Simulation summary

Q: What does hybrid DFT (HSE06) give for palladium metaarsenate (PdAs2O6) in Pmna?
A: The theoretical VBM–CBM gap is 3.72 eV.

Q: What does r2SCAN+rVV10 give for La2Au2Sb in P4/mbm?
A: The reflection dip wavelength λ_dip is 490 nm and the reflectivity at the dip wavelength is 45 %.

Task: estimate the hybrid DFT (HSE06) result for Li12Mn2O9 in P1.
Answer: theoretical VBM–CBM gap 2.57 eV

Task: estimate the r2SCAN+rVV10 result for CaSnSb in P4/nmm.
Answer: centroid of the occupied Sb 5p PDOS (EF = 0) -1.91 eV

Q: What does DFT (r2SCAN) give for SrAuZn2In in Imm2?
A: The real permittivity ε′ at 633 nm is -15 and the imaginary dielectric function ε2(633 nm) is 16.

Task: estimate the r2SCAN+U shifted to the HSE06 gap result for UV3O10 in P-1.
Answer: RI at 589 nm (35° from the c axis) 2.55, refractive index at 589 nm in a direction 8° from the b axis 2.56 and refractive index n at 34° from [100] (λ = 589 nm) 2.66

Task: estimate the DFT (r2SCAN) result for Ba2Ag4ZnIn3 in P-4m2.
Answer: Ba 5d partial density of states at the Fermi level per eV per Ba atom 0.96, Ag 4d partial density of states at the Fermi level per eV per Ag atom 0.071, Zn 3d partial density of states at the Fermi level per eV per Zn atom 0.006, In 5s partial density of states at the Fermi level per eV per In atom 0.061 and In 5p partial density of states at the Fermi level per eV per In atom 1.18

Q: What does DFT (r2SCAN) give for MgPd2 in C2/m?
A: The elastic stiffness constant C46 is -9.2 GPa.

Task: estimate the r2SCAN+rVV10 result for Ni3PdSe8 in C2/m.
Answer: mean net atomic charge of Ni from Bader analysis 0.51 e, mean net atomic charge of Pd from Bader analysis 0.29 e and mean net atomic charge of Se from Bader analysis -0.23 e

Q: What does DFT (r2SCAN) give for Ca2Au7 in Cmcm?
A: The intensity reflection coefficient at 450 nm is 51 %, the intensity reflection coefficient at 550 nm is 63 %, the intensity reflection coefficient at 633 nm is 69 % and the intensity reflection coefficient at 650 nm is 70 %.

Q: What does DFT (r2SCAN) give for ZrPtIn in P-62c?
A: The average interband contribution to Im(ε) in the 800–2500 nm range is 26.

Q: What does DFT (r2SCAN) give for Zr3Cu4Sn6 in I4/mmm?
A: The theoretical VBM–CBM gap is 0.00 eV.

Task: estimate the DFT (r2SCAN) result for SnSiP3 in Pnma.
Answer: imaginary part of the interband dielectric function at 0.5 eV 11, imaginary part of the interband dielectric function at 0.75 eV 6.1, imaginary part of the interband dielectric function at 1 eV 6.2, imaginary part of the interband dielectric function at 1.25 eV 7.4, imaginary part of the interband dielectric function at 1.5 eV 13 and imaginary part of the interband dielectric function at 2 eV 16

Q: What does DFT (r2SCAN) give for YTaO4 in P21/c?
A: The elastic stiffness constant C46 is -48.8 GPa.

Task: estimate the DFT (r2SCAN) result for WCo3Al2 in P4/mmm.
Answer: relative change in magnetic moment per unit volumetric strain, (dM/M)/(dV/V) 3.78 and bulk modulus 177 GPa

Q: What does DFT (r2SCAN) give for Au4Ga2Sn in R-3m?
A: The bare plasma frequency ωpl is 7.29 eV, the root-mean-square Fermi velocity is 10.8 ×10⁵ m/s, the ρλ is 10.3 ×10⁻¹⁶ Ω m², the min. plasma freq. is 7.03 eV, the plasma frequency along the direction where it is highest is 7.41 eV and the best-axis ρλ is 10.0 ×10⁻¹⁶ Ω m².